Computed values

compound; space group; case; functional; remark; surface energy per unit area [J/m²]
RuMo2Se4; P-1; (001) surface; r2SCAN+rVV10; -; 0.47
spinel ZnFe2O4; Fd-3m; (100) surface; r2SCAN+U; -; 1.31
As2 Cd1 Ge3 P4 Zn2; I4̄2d; (001)-oriented surface; r2SCAN meta-GGA; may be polar; 0.91
Ba4 Br6 Fe4 Hf2 O16 Pb1 Sr4; P4̄m2; (001)-oriented surface; r2SCAN+U; -; 0.06
Ga1 Gd3 O6; Cmc2₁; (221)-oriented surface; r2SCAN meta-GGA; may be polar; 1.19
montroydite (mercuric oxide); Pnma; (021)-oriented surface; r2SCAN+D4; -; 0.41
Al1 As1 Ge2 Si2; P3m1; (011̄3)-oriented surface; r2SCAN meta-GGA; may be polar; 1.25
cubic antiperovskite Ba₃SnO; -; (211)-oriented surface; r2SCAN+rVV10; -; 0.72
Sc3 Se4; Pm3̄m; (310)-oriented surface; r2SCAN meta-GGA; -; 0.65
In1 Se4 Sn2; R3̄m; (0001)-oriented surface; r2SCAN+rVV10; -; 0.17
MgSiN2; Pmc21; (110) surface; r2SCAN meta-GGA; -; 1.78
Fe2 Mn2 P1 S3; Amm2; (302)-oriented surface; r2SCAN meta-GGA; -; 0.65
S2 Sb2 Te1; Pnma; (100)-oriented surface; r2SCAN+rVV10; -; 0.17
alpha-titanium monoxide; C2/m; (001)-oriented surface; DFT (PBEsol); -; 1.65
Cu6 Ge2 Zn1; P6̄2m; (112̄1)-oriented surface; r2SCAN meta-GGA; -; 0.83
Ba1 Bi2 Mg4 Sn1; R3̄m; (101̄1)-oriented surface; r2SCAN meta-GGA; -; 0.57